Simulation summary

Task: estimate the HSE06 result for tetragonal ordered Mg0.2Cd0.8O (I4/m).
Answer: lattice parameter along the a axis 7.315 Å, c lattice constant 4.620 Å, ρ_calc 7.443 g/cm3, mean nearest-neighbour distance 2.224 Å, smallest first-neighbour distance of oxygen 2.154 Å and maximum first-shell bond length around oxygen 2.467 Å

Task: estimate the r2SCAN result for tetragonal V3Mo5 (P4/mmm) ((001) in-plane biaxial strain of -1%).
Answer: lattice parameter along the a axis 3.053 Å, c lattice constant 12.41 Å, ρ_calc 9.085 g/cm3, mean nearest-neighbour distance 2.652 Å, smallest first-neighbour distance of vanadium 2.644 Å and maximum first-shell bond length around vanadium 2.660 Å

Q: What does r2SCAN give for orthorhombic V2Ni2PtPd (Pmm2) ((100) in-plane biaxial strain of -1.5%)?
A: The lattice parameter along the a axis is 2.707 Å, the b is 3.533 Å, the c lattice constant is 7.880 Å, the ρ_calc is 11.47 g/cm3, the mean nearest-neighbour distance is 2.545 Å and the smallest first-neighbour distance of palladium is 2.563 Å.

Q: What does r2SCAN give for Ta2NbWRu2 (Cmmm) (-3% uniaxial strain along [001])?
A: The lattice parameter along the a axis is 4.515 Å, the b is 13.67 Å, the c lattice constant is 3.091 Å, the ρ_calc is 14.64 g/cm3, the mean nearest-neighbour distance is 2.728 Å and the smallest first-neighbour distance of ruthenium is 2.725 Å.